Sc3MnIn2 [P4/mmm] by HISS (remark: doubtful; without LO-TO splitting) -> highest phonon wavenumber at q = 0 (without LO–TO splitting) 219 cm^-1